First-principles data

Sc2GaAlN4 (Pm), neutral N vacancy (next to 1 Al, 2 Ga and 1 Sc), 32-atom cell, from the pure elements
functional: r2SCAN+D3(BJ)
formation energy: 4.01 eV

Nb2Ru3Al intermetallic (P4/mmm, tetragonal), neutral Nb antisite on the Ru site (8-fold site), vs. pure elements, 24 atoms/cell
functional: r2SCAN+D3(BJ)-ATM+SOC
remark: doubtful: it includes the strain energy of another functional's geometry
formation energy: -0.31 eV

Ag6Al5 (Cm), neutral Al vacancy (next to 4 Ag and 8 Al), 33-atom cell, Al-rich
functional: SevenNet-0 (machine-learned potential)
formation energy: 0.40 eV

KAgC2 (P4/mmm), neutral Ag-on-K antisite, 32-atom cell, from the pure elements
functional: r2SCAN+D3(BJ)
remark: doubtful
formation energy: 3.11 eV

Ta4VN5 (P-6m2), neutral V vacancy, 40-atom cell, from the pure elements
functional: SevenNet-0 (machine-learned potential)
formation energy: 1.99 eV

MgZn2O3 (P-3m1), neutral H interstitial, 48-atom cell, from the pure elements
functional: DFT (r2SCAN)
remark: doubtful
formation energy: 2.62 eV

CsCaN3O6 (R3, rhombohedral), neutral native Cs interstitial, vs. pure elements, 44 atoms/cell
functional: DFT (PBEsol)
formation energy: 1.49 eV

monoclinic WP2, neutral P antisite on the W site, 36-site supercell, μ_P at the P-rich limit
functional: PET-OMAD-S (machine-learned potential)
formation energy: 1.41 eV

CrZrCN (R3m, rhombohedral), neutral vacant N site, vs. pure elements, 28 atoms/cell
functional: DFT (PBEsol)
remark: not the ground state
formation energy: 1.71 eV

SnSiO3 (R-3, rhombohedral), neutral native O interstitial, vs. pure elements, 30 atoms/cell
functional: hybrid DFT (HSE06)
remark: doubtful: it includes the strain energy of another functional's geometry
formation energy: -0.69 eV

hafnium zirconium vanadium nitride (HfZr3V2N6) (P-1, triclinic), neutral native N interstitial, vs. pure elements, 24 atoms/cell
functional: DFT (PBEsol)
remark: doubtful: it relaxed to a cell whose proportions differ from the given one's by over 8%
formation energy: 3.84 eV

magnesium beryllium cadmium telluride (Mg2BeCd3Te6) (P3m1, trigonal), neutral Te antisite on the Be site, vs. pure elements, 48 atoms/cell
functional: SCAN+rVV10
remark: doubtful: it includes the strain energy of another functional's geometry
formation energy: 1.30 eV

MnPdCu4 intermetallic (F-43m, cubic), neutral vacant Cu site, vs. pure elements, 24 atoms/cell
functional: PET-OMat-S (machine-learned potential)
formation energy: 0.71 eV

Ti6InBi intermetallic (Pm-3, cubic), neutral vacant Bi site, vs. pure elements, 32 atoms/cell
functional: hybrid DFT (HSE06)
remark: doubtful: it includes the strain energy of another functional's geometry
formation energy: 4.05 eV

Ag12InAl3 (P4/mmm), neutral Al interstitial, 32-atom cell, from the pure elements
functional: DFT (PBEsol)
formation energy: 2.48 eV

Cd4ZnSe2Te3 (Imm2, orthorhombic), neutral vacant Cd site (site 4 of 4), vs. pure elements, 30 atoms/cell
functional: hybrid DFT (HSE06)
remark: doubtful: it includes the strain energy of another functional's geometry
formation energy: 3.67 eV

ZrCu5Al7 intermetallic (C2, monoclinic), neutral Zr antisite on the Al site (next to 9 Al, 4 Cu and 1 Zr), vs. pure elements, 26 atoms/cell
functional: DFT (r2SCAN)
formation energy: 0.75 eV

KCuH2 (C2/m), neutral H vacancy (site 1 of 2), 32-atom cell, from the pure elements
functional: DFT (LDA)
remark: doubtful: it includes the strain energy of another functional's geometry
formation energy: 1.63 eV

V2NbMoTe8 (Pmm2), neutral H interstitial, 24-atom cell, from the pure elements
functional: BEEF-vdW
remark: doubtful: it includes the strain energy of another functional's geometry
formation energy: -0.21 eV

AgZn5 intermetallic (P-62m, hexagonal), neutral Zn antisite on the Ag site, 36-site supercell, μ_Zn at the Zn-rich limit
functional: r2SCAN+rVV10
formation energy: 0.14 eV

Cr4SbSe8 (R-3m, rhombohedral), neutral vacant Se site (3-fold site), vs. pure elements, 26 atoms/cell
functional: DFT (r2SCAN)
formation energy: 1.03 eV

PtPd9Au2 intermetallic (P4/mmm, tetragonal), neutral vacant Pd site (site 3 of 4), vs. pure elements, 24 atoms/cell
functional: hybrid DFT (HSE06)
remark: doubtful: it includes the strain energy of another functional's geometry
formation energy: 1.11 eV

Ni3Cu intermetallic (I4/mmm, tetragonal), neutral vacant Ni site (site 2 of 3), 32-site supercell, μ_Ni at the Ni-rich limit
functional: DFT (r2SCAN)
formation energy: 1.40 eV

GaB4P5 (Imm2, orthorhombic), neutral vacant B site (site 2 of 2), vs. pure elements, 30 atoms/cell
functional: DFT (LDA)
remark: doubtful: it includes the strain energy of another functional's geometry
formation energy: 3.51 eV

RaB2SnO6 (R-3), neutral Sn vacancy, 40-atom cell, from the pure elements
functional: r2SCAN+D3(BJ)-ATM
remark: doubtful: the cell's symmetry or starting geometry may have kept it from a lower structure
formation energy: 12.50 eV

GeSi11 (C222, orthorhombic), neutral Li interstitial defect, 24-site supercell, μ_Ge at the Ge-rich limit
functional: DFT (r2SCAN)
formation energy: 0.38 eV

MgNbRuIr intermetallic (F-43m, cubic), neutral vacant Ru site, vs. pure elements, 32 atoms/cell
functional: DFT (r2SCAN)
formation energy: 1.77 eV

tungsten titanium molybdenum telluride (W2TiMoTe8) (P-6m2, hexagonal), neutral Ti antisite on the W site, vs. pure elements, 36 atoms/cell
functional: BEEF-vdW
remark: doubtful: it includes the strain energy of another functional's geometry
formation energy: -1.14 eV

Zr2Ta4C5Si (Pm, monoclinic), neutral vacant C site (site 1 of 5), vs. pure elements, 24 atoms/cell
functional: hybrid DFT (HSE06)
remark: doubtful: it includes the strain energy of another functional's geometry
formation energy: 0.52 eV

lanthanum tin bromide (La5Sn3Br) (P63/mcm, hexagonal), neutral vacant La site (7-fold site), vs. pure elements, 36 atoms/cell
functional: DFT (r2SCAN)
formation energy: 2.21 eV

Nb2CN (Cmc21), neutral N vacancy, 32-atom cell, from the pure elements
functional: optPBE-vdW
remark: doubtful: it includes the strain energy of another functional's geometry
formation energy: 3.54 eV

Ca3Y (P4/nmm), neutral Y vacancy, 32-atom cell, Ca-rich
functional: DFT (PBEsol)
formation energy: 2.14 eV